Computed values

We ran DFT-r2SCAN on amorphous Hf77Zr9Si8Al6 oxynitride with 22% N (remark: a learned potential made the glass) and found that its εs is 20.3.
We ran DFT-r2SCAN on Hf0.75Al0.25OxNy glass (N/(N+O) = 0.3) (remark: a learned potential made the glass) and found that its εs is 19.1.
We ran DFT-r2SCAN on S41Ge34Se25 glass (remark: a learned potential made the glass) and found that its εs is 6.52.
We ran DFT-r2SCAN on SnO2-ZnO-WO3-Ga2O3 glass (27.5 mol% ZnO, 19 mol% WO3 and 5.8 mol% Ga2O3, balance SnO2) (remark: a learned potential made the glass) and found that its εs is 14.0.
We ran DFT-r2SCAN on Ge37S37Se26 glass (remark: a learned potential made the glass) and found that its εs is 9.53.
We ran DFT-r2SCAN on B2O3/Li2O-doped SiO2 glass (17.4 mol% B2O3 and 6.8 mol% Li2O) (remark: a learned potential made the glass) and found that its εs is 4.15.
We ran DFT-r2SCAN on Sn0.68In0.32O1.84 glass (remark: a learned potential made the glass) and found that its εs is 15.8.
We ran DFT-r2SCAN on amorphous Ta81Ba19 oxide (remark: a learned potential made the glass) and found that its εs is 18.2.